DFT results

crystal & space group & case & functional & remark & result \\
\hline
monoclinic BiIn$_{2}$LaTe$_{4}$ & P2/m, #10 & biaxially strained by +3.6% in the (001) plane & HISS & - & energy relative to the unstrained cell 14.66 meV/atom; mean in-plane stress, positive in tension 1.698 GPa \\
fct iron platinum & - & [100] axis strained uniaxially by +3% & GGA-PBEsol & doubtful & energy relative to the unstrained cell 11.71 meV/atom \\
hexagonal Pt$_{2}$Te & P6$_{3}$/mmc, #194 & [1$\bar{1}$00] axis strained uniaxially by +4.5% & CHGNet 0.3.0 (machine-learned potential) & - & energy relative to the unstrained cell 5.913 meV/atom; uniaxial stress, positive in tension 1.994 GPa \\
monoclinic Ag$_{3}$As$_{2}$O$_{8}$Sc & C2/m, #12 & [010] axis strained uniaxially by +2% & MACE-MPA-0 (machine-learned potential) & - & energy relative to the unstrained cell 1.505 meV/atom; uniaxial stress, positive in tension 1.732 GPa \\
trigonal zinc(II) sulfide (ZnS) & P3m1, #156 & biaxially strained by +1% in the (11$\bar{2}$0) plane & r²SCAN & - & energy relative to the unstrained cell 1.752 meV/atom; mean in-plane stress, positive in tension 1.435 GPa \\
C40 chromium disilicide & - & -3.6% strain along [0001], no Poisson relaxation & MS1 & - & energy relative to the unstrained cell 23.50 meV/atom; uniaxial stress, positive in tension -18.88 GPa \\
zinc-blende aluminium arsenide & F$\bar{4}$3m, #216 & [110] axis strained uniaxially by +1.5% & r²SCAN & - & energy relative to the unstrained cell 1.845 meV/atom; uniaxial stress, positive in tension 1.711 GPa \\
monoclinic Hf$_{2}$S$_{5}$SeTi & Cm, #8 & +4.5% strain along [100], no Poisson relaxation & r²SCAN+D3(BJ) & - & energy relative to the unstrained cell 4.368 meV/atom; uniaxial stress, positive in tension 1.275 GPa \\
monoclinic BrTeTl$_{3}$ & C2/m, #12 & biaxially strained by -1.5% in the (100) plane & r²SCAN & - & energy relative to the unstrained cell 1.081 meV/atom; mean in-plane stress, positive in tension -0.317 GPa \\
monoclinic aluminium niobate & C2/m, #12 & (001) plane strained biaxially by +2%, remaining dimensions unchanged & GGA-PBEsol & - & energy relative to the unstrained cell 12.45 meV/atom; mean in-plane stress, positive in tension 8.066 GPa \\
cinnabar-type mercuric selenide & - & (11$\bar{2}$0) plane strained biaxially by +3%, remaining dimensions unchanged & DFT-LDA & - & energy relative to the unstrained cell 12.92 meV/atom; mean in-plane stress, positive in tension 2.574 GPa \\
orthorhombic NbP$_{2}$Ta & Pmm2, #25 & (010) plane strained biaxially by +1.5%, remaining dimensions unchanged & PET-OMat-S (machine-learned potential) & - & energy relative to the unstrained cell 9.430 meV/atom; mean in-plane stress, positive in tension 6.093 GPa \\
tetragonal Al$_{3}$GaP$_{2}$Sb$_{2}$ & P$\bar{4}$m2, #115 & [001] axis strained uniaxially by -1% & GGA-PBEsol & - & energy relative to the unstrained cell 0.455 meV/atom; uniaxial stress, positive in tension -0.591 GPa \\
trigonal Al$_{3}$As$_{2}$P & P3m1, #156 & [1$\bar{1}$00] axis strained uniaxially by -1% & r²SCAN-L & - & energy relative to the unstrained cell 0.662 meV/atom; uniaxial stress, positive in tension -1.186 GPa \\
rhombohedral C$_{7}$Ge$_{5}$Ti$_{2}$ & R3m, #160 & biaxially strained by +2.4% in the (0001) plane & GFN1-xTB (tight binding) & - & energy relative to the unstrained cell 14.17 meV/atom; mean in-plane stress, positive in tension 7.485 GPa \\
monoclinic AuLaO$_{2}$S & P2$_{1}$, #4 & biaxially strained by -3.6% in the (001) plane & r²SCAN & - & energy relative to the unstrained cell 15.84 meV/atom; mean in-plane stress, positive in tension -3.573 GPa \\